Calculated properties

Y2O2Se (P-3m1, no. 164) / a search for surface states (r²SCAN) / theoretical extent of unoccupied surface states into the band gap: 0.00 eV / theoretical in-gap extent of occupied surface states above the bulk VBM: 0.17 eV / theoretical portion of the bandgap spanned by surface states: 0.17 eV
SnPbRbTe2Cl (Pmn21, no. 31) / a search for surface states (r²SCAN) / theoretical extent of unoccupied surface states into the band gap: 0.00 eV / theoretical in-gap extent of occupied surface states above the bulk VBM: 0.00 eV / theoretical portion of the bandgap spanned by surface states: 0.00 eV
SnRbTeCl (Pmn21, no. 31) / a search for surface states (r²SCAN) / theoretical extent of unoccupied surface states into the band gap: 0.00 eV / theoretical in-gap extent of occupied surface states above the bulk VBM: 0.11 eV / theoretical portion of the bandgap spanned by surface states: 0.11 eV